Computed values

[r2SCAN] amorphous In-Zn-O with In:Zn = 5:1, H atom (neighbours Zn at 1.82 Å (which has 4 O), In at 2.11 Å (5 O), In at 2.16 Å (5 O), In at 2.38 Å (4 O); nearest O at 2.50 and 2.54 Å) at an O vacancy holding one H (charge 0; as H on metal; the missing O was bonded to 3 In and 1 Zn; nearest metals Zn at 2.1 Å, In at 2.1 Å, In at 2.2 Å, In at 2.4 Å and In at 3.4 Å) (remark: a learned potential made the glass; it may ionize in a larger cell; this form is never the stable one in HSE06): net s spin on the atom (in its PAW sphere) = 0.007 electrons
[scalar-relativistic MP2] an isolated pair of neutral In and Ir atoms, lowest electronic state found, relative to the separate atoms (remark: not checked against measurements; lacks spin-orbit coupling, which matters here): interaction energy (1.1 Å apart) = 188.2 eV, interaction energy (1.2 Å apart) = 120.9 eV, interaction energy (1.3 Å apart) = 77.59 eV, interaction energy (1.4 Å apart) = 49.43 eV, interaction energy (1.5 Å apart) = 30.81 eV, interaction energy (1.6 Å apart) = 18.53 eV